Simulation summary

## an O vacancy with added Cl near the interface of amorphous Al2O3 on monolayer MoS2, 1.5 Å into the amorphous Al2O3 from interface 1
HISS results
remark: one site in one model; shallow levels aren't counted
thermodynamically stable charge state over the entire 1L-MoS2 band gap: 1 e